First-principles data

With DFT (PBEsol), we obtain for NiAg2Cu4 in R3m a frequency of the lowest Γ-point optical mode (negative values denote imaginary frequencies) of 41.84 cm^-1.

With HSE06 hybrid DFT, we obtain for an InBiO2(10-10) slab in P63/mmc (thickness t = 8.7 Å) (remark: doubtful: the k-mesh, or the interpolation on it, may be too coarse) a work function φ of 4.21 eV.

Calculations on a TiVW(1 0 0) slab in P4/nmm (thickness t = 9.3 Å) with DFT-LDA yield a density of states within about 0.2 eV of the Fermi energy of 1.168 states/eV per atom.

Calculations on the (100) surface of Ba3Al2Sn2 in Immm (11.4 Å film) with HSE06 hybrid DFT (remark: doubtful: it includes the strain energy of another functional's geometry) yield an E_surf of 0.78 J m-2.